{"formula": "the gas-phase dissociation InMe2(NEt2) → InMe2 + NEt2", "xc": "ωB97M-V//ωB97X-D3(BJ)", "remark": "not checked against measurements", "bond strength (BDE, 0 K) [eV]": 2.66}
{"formula": "reaction N2* → 2 N* on Co/Si-terminated CoSi(100) precovered with 15.4 Si per nm²", "case": "slab cell with a surface area of 1.17 nm²", "xc": "harmonic transition-state theory on optB88-vdW//rev-vdW-DF2", "remark": "the same calculation in rev-vdW-DF2 missed its lab check on clean surfaces' barriers; the surface itself rearranges", "decadic logarithm of the forward rate coefficient in s⁻¹ at 200 °C": 1.2, "decadic logarithm of the forward rate coefficient in s⁻¹ at 300 °C": 2.5, "decadic logarithm of the forward rate coefficient in s⁻¹ at 400 °C": 3.4, "lg(k_rev/s⁻¹) at 300 °C, site-normalised, unit coverages": -17.2, "log₁₀ of the surface reaction probability per collision from the gas phase at 300 °C": -9.3}
{"formula": "Ru(CH3C(CH2)C(CH2)CH2) adsorbed on Ru/Si-terminated CsCl-type RuSi(110)", "xc": "optB88-vdW//rev-vdW-DF2", "remark": "the same calculation in rev-vdW-DF2 missed its lab check", "formation energy w.r.t. Ru(s) + CH4(g) + H2(g) [eV]": 5.61}
{"formula": "unsupported 2-cation-layer (111) slab cleaved from ferroelectric o-Hf0.5Zr0.5O2 (Pca21)", "case": "polar along c, Hf and Zr ordered in alternate layers, positive face carrying 1 extra OH⁻ and negative face 1 extra H⁺ per 45 Å²", "xc": "r²SCAN+rVV10", "remark": "not checked against measurements", "separation of cation layers 1 and 2 (layer 1 at the face with positive polarization charge) [Å]": 2.956}
{"formula": "MoO2Cl adsorbed on the Si-terminated Mo3Si(110) surface", "xc": "detailed balance with unit sticking on r²SCAN+rVV10//rev-vdW-DF2", "remark": "the same calculation in rev-vdW-DF2 missed its lab check on binding energies", "log10 of the desorption rate constant in s⁻¹ at 200 °C": -28.4, "log10 of the desorption rate constant in s⁻¹ at 300 °C": -20.2, "log10 of the desorption rate constant in s⁻¹ at 400 °C": -14.5}
{"formula": "isolated system of one neutral xenon atom and one neutral barium atom", "case": "lowest-lying state found, measured from the free-atom dissociation limit", "xc": "scalar-relativistic CCSD(T)", "remark": "not checked against measurements", "interatomic potential at 0.9 Å [eV]": 545.1, "interatomic potential at 1 Å [eV]": 365.9, "interatomic potential at 1.1 Å [eV]": 254.9, "interatomic potential at 1.2 Å [eV]": 182.7, "interatomic potential at 1.3 Å [eV]": 133.5, "interatomic potential at 1.4 Å [eV]": 98.71}
{"formula": "HCl on aminated monoclinic-phase HfO2(001), 3.8 μ₂-NH2 and 3.8 μ₂-OH per nm²", "case": "non-dissociative adsorption, θ = 0.95 nm⁻²", "xc": "r²SCAN+rVV10", "remark": "the surface is metastable, as it has a lower form; at best metastable, as a reacted form is lower in r2SCAN+rVV10", "net charge of the adsorbed species by Bader partitioning [e]": -0.06, "change in vacuum level on adsorption [eV]": 0.60}
{"formula": "[Co(NH3)2(H2O)4]³⁺(aq) + NH3(aq) ⇌ [Co(NH3)3(H2O)3]³⁺(aq) + H2O", "xc": "PBE0-D3(BJ)/SMD//B3LYP-D4 with no outer waters", "remark": "the same calculation in ωB97M-V/SMD missed its lab check; the method's mean absolute error on like measurements is 8.8 log units; a species may have a lower form", "decadic logarithm of the complexation constant at 25 °C": 12.7}
{"formula": "aqueous conversion of [Pt(C2H7NO)(H2O)2]²⁺ (square planar, singlet, ligand bound by 1 alcohol OH and 1 amine N, protonated at coordinated alcohol O) to [Pt(C2H7NO)(H2O)3]²⁺ (square planar, singlet, ligand bound by 1 amine N, protonated at alcohol O)", "case": "balanced by liquid water; ligand, in any protonation state: ethanolamine", "xc": "LC-ωPBE-D3(BJ)/SMD//B3LYP-D4 with no outer waters", "remark": "not checked against measurements", "standard free energy change ΔG° at 25 °C [kJ mol⁻¹]": 10.7}
{"formula": "monoclinic P21/c ZrO2 with uncompensated V_O on 1.56% of the O sites", "case": "coherent with the polar phase's (001) plane at +2% biaxial strain, in its own energetically preferred orientation, Zr32O63 simulation cell", "xc": "r²SCAN+rVV10", "monoclinic angle β [deg]": 99.6, "V per cation [Å^3]": 35.27, "average biaxial film stress σf (compressive negative) [GPa]": 0.1}
{"formula": "gas-phase reaction MoHBr3 → MoBr2 + HBr", "xc": "PBE0-D3(BJ)", "remark": "not checked against measurements", "enthalpy change of the reaction at 298 K [kJ mol⁻¹]": 195.9, "reaction entropy ΔSr (298 K, 1 bar) [J/(mol K)]": 151}
{"formula": "clean Ir(111)", "case": "surface Ir atom (bonded to 9 Ir, and to O of the adsorbate; 0.1 Å above the adsorbate-free surface's top heavy atom) beside the adsorbed product of the step MoO2Cl* → MoO2* + Cl* (earlier: MoO2Cl2 dissociates at its bond to Cl), surface concentration Γ = 0.98 nm⁻²", "xc": "r²SCAN on r²SCAN+rVV10 geometries", "remark": "the product may have lower forms", "ground-state Bader charge of Ir [e]": 0.16, "net Bader charge of the core-ionized iridium atom, core-hole charge included [e]": -0.01}
{"formula": "rutile modification of TiO2", "case": "(111) film strained 25% of the way to the lattice of RhO2, space group Imma, the ideal rutile cell's axes a ≤ b", "xc": "DFT-PBEsol", "remark": "the same calculation in r2SCAN+rVV10 missed its lab check; its symmetry isn't settled; r2SCAN+rVV10 missed a lab check of how strain shifts anatase's soft mode; undoped rutile TiO2 comes out much too soft", "soft-mode frequency (E ∥ a) [cm^-1]": 86, "soft-mode frequency along the b axis [cm^-1]": 86, "polar soft-mode frequency ωSM along c [cm^-1]": 68, "soft-mode share of the a-axis lattice permittivity": 0.17, "relative weight of the soft mode in the phonon part of the permittivity (E ∥ b)": 0.17, "fraction of the c-axis ionic permittivity due to the soft mode": 0.51}
{"formula": "amorphous InGaZnO4", "case": "H atom (of a hydroxyl; nearest O at 0.977 and 1.94 Å; its O has Zn at 2.03 Å (which has 4 O), In at 2.19 Å (5 O), Zn at 2.42 Å (5 O)) at interstitial H (charge +1; as a hydroxyl; nearest metals Ga at 2.3 Å, Zn at 2.5 Å, Zn at 2.5 Å, In at 2.6 Å and Zn at 2.7 Å)", "xc": "DFT (r2SCAN)", "remark": "such values missed their lab check, which had only other elements; a learned potential made the glass", "²H C_Q [MHz]": 0.254, "electric-field-gradient (EFG) asymmetry η": 0.06}
{"formula": "bare W(110)", "case": "reaction CHO2* → H* + CO2 at a full inhibitor layer of HCOOH (bound by HCOOH → CHO2* + ½ H2; 7.4 per nm²), 1.48 nm² cell", "xc": "r²SCAN+rVV10", "C–H separation at the saddle point for the bond that breaks [Å]": 1.48, "shorter of the two scissile oxygen–tungsten bond distances at the transition state [Å]": 2.05, "oxygen–tungsten distance in the transition state for the longer of the two such bonds broken in the reaction [Å]": 3.18, "lower bound on the imaginary frequency along the reaction coordinate at the transition state [cm^-1]": 549, "ZPE correction to the barrier [eV]": -0.18}
{"formula": "Ta_Cu substitutional defect in amorphous Cu50Ta50", "case": "sample mean, one value per site", "xc": "DFT (r2SCAN)", "remark": "this method missed its lab check; a learned potential made the glass; only 1 site gave a value; sites were chosen for an easy hop of the host's atom", "ΔQ relative to Cu self-diffusion (ΔEm − Eb, vacancy mechanism, Eb > 0 for attraction) [eV]": -0.25}
{"formula": "Bi on Ti's site in amorphous Ti42C17N41", "case": "mean over sites", "xc": "DFT (r2SCAN)", "remark": "not checked against measurements; a learned potential made the glass; sites were chosen for an easy hop of the host's atom", "vacancy-mediated migration barrier into an adjacent Ti vacancy [eV]": 0.74}
{"formula": "molecular O2 trapped interstitially in an amorphous In/Ga/Zn oxide, In:Ga:Zn = 3:1:2", "case": "charge -1, as a superoxide ion, with O bonded to In at 2.35 Å, In at 2.50 Å, and O bonded to Ga at 2.28 Å, In at 2.34 Å", "xc": "DFT (r2SCAN)", "remark": "a learned potential made the glass", "O–O bond length [Å]": 1.314, "highest harmonic wavenumber of the defect with the host atoms frozen [cm^-1]": 1190, "Bader charge averaged over those O atoms [e]": -0.41}
{"formula": "gas-phase dissociative ionization e⁻ + ScMe2 → ScMe + CH3⁺ + 2 e⁻", "xc": "B2GP-PLYP-D3(BJ)//ωB97X-D3(BJ)", "remark": "not checked against measurements", "thermodynamic threshold (T = 0 K) [eV]": 12.33}
{"formula": "interstitial H in amorphous In-Ga-Zn oxide (In:Ga:Zn = 5:1:3)", "case": "mean over sites, Fermi level at the conduction band minimum, against ½H2", "xc": "DFT (r2SCAN)", "remark": "a learned potential made the glass; not checked against measurements; some of its traps are shallow in r2SCAN, and may ionise in a larger cell", "energy of formation for charge state -1 [eV]": 1.03}
{"formula": "[Ga(H2O)6]³⁺(aq) + C2H3O2⁻(aq) ⇌ [Ga(C2H3O2)(H2O)5]²⁺(aq) + H2O", "case": "ligand, in any protonation state: acetate", "xc": "DLPNO-CCSD(T)/CBS//B3LYP-D4 plus ωB97M-V/SMD solvation with no outer waters", "remark": "the same calculation in ωB97M-V/SMD missed its lab check; the method's mean absolute error on like measurements is 9.5 log units", "decadic logarithm of the complexation constant at 25 °C": 15.1}
{"formula": "entrance-channel complex of the gas-phase InF3 + Si2H6 → InHF2 + SiH3SiH2F exchange reaction", "case": "multiplicity = 1", "xc": "ωB97M-V//ωB97X-D3(BJ)", "remark": "not checked against measurements", "H − H(separated reactants) at 298 K [kJ mol⁻¹]": -39.7}
{"formula": "reaction Sc(Me-amd)2* → Sc(CH3NC(CH3)NCH2)(Me-amd)* + H* on Al/Sc-terminated Al3Sc(111)", "case": "Me-amd: N,N'-dimethylacetamidinate", "xc": "r²SCAN+rVV10//rev-vdW-DF2", "remark": "this method puts whole depositions too far uphill", "surface reaction energy ΔE, each adsorbate in its own cell [eV]": -0.04}
{"formula": "uncharged 180° domain wall in an SnS-type monolayer of SnS", "case": "at +2% strain along the armchair axis with the other axis held, started on a row with an upper metal, two walls per 10 cells", "xc": "r²SCAN+rVV10", "remark": "not checked against measurements; the wall may be at a saddle, and functionals differ widely", "domain-wall energy per unit length (negative when stripes are favoured) [meV/Å]": 71.46, "wall width (from the steepest gradient between rows) [Å]": 5.5, "polar displacement ratio u_max/u0 (peak between walls over uniform layer)": 1}